Calculated properties

| Crystal | Case | Functional | Kinetic energy of GeBr along the surface normal at t = 18.39 fs [eV] | Kinetic energy of GeBr along the surface normal at t = 35.99 fs [eV] | Kinetic energy of GeBr along the surface normal at t = 57.99 fs [eV] | Kinetic energy of GeBr along the surface normal at t = 82.19 fs [eV] | Kinetic energy of GeBr along the surface normal at t = 108.59 fs [eV] | Kinetic energy of GeBr along the surface normal at t = 141.59 fs [eV] |
|---|---|---|---|---|---|---|---|---|
| bare p(2×2) buckled-dimer (100) surface of germanium modified by adding 0.8 HBr per square nanometer | recoil ejection of GeBr from the surface, GeBr with 3 Ge-Ge bonds to the surface given 7.327 eV of translational energy straight out along the normal, its Ge starting 2.23 Å under the highest atom, single run in a 1.28 nm² cell at 0 K | r2SCAN molecular dynamics | 6.51 | 5.06 | 3.81 | 2.89 | 2.17 | 1.50 |